DFT results

Compound	Space group	Case	Functional	Result
Cu	Fm-3m	adsorbed atomic S on the (111) surface, unreconstructed, with the A step (close-packed, with a square microfacet), on the vicinal (557) surface with terraces 12.4 Å wide, one S per 7.6 Å of step, with S at the step, in an hcp hollow, bonded to 2 Cu of the step's edge and 1 Cu of the terrace	DFT-PBEsol	vertical distance above the unrelaxed step edge 1.54 angstrom; signed horizontal distance from the ideal, unrelaxed step edge (downhill positive) -0.65 angstrom; shortest sulfur-copper distance 2.18 angstrom
Pt	Fm-3m	adsorbed atomic S on the (111) surface, unreconstructed, with the B step (close-packed, with a triangular microfacet), on the vicinal (332) surface with terraces 12.8 Å wide, one S per 8.3 Å of step, with S at the step, bonded to 2 Pt of the step's edge and 1 Pt of the step's foot	DFT-PBEsol	vertical distance above the unrelaxed step edge 0.08 angstrom; signed horizontal distance from the ideal, unrelaxed step edge (downhill positive) 1.47 angstrom; shortest sulfur-platinum distance 2.25 angstrom
Ru	P63/mmc	atomic C adsorbate on the (0001)-oriented surface, unreconstructed, with the A step (close-packed, with a square microfacet), on the vicinal (01-19) surface with terraces 10.5 Å wide on average, between A and B steps in turn, one C per 8.1 Å of step, with C at the step, in an fcc hollow, bonded to 2 Ru of the terrace and 1 Ru of the step's edge	DFT-PBEsol	vertical distance above the unrelaxed step edge 1.07 angstrom; signed horizontal distance from the ideal, unrelaxed step edge (downhill positive) -1.63 angstrom; shortest carbon-ruthenium distance 1.92 angstrom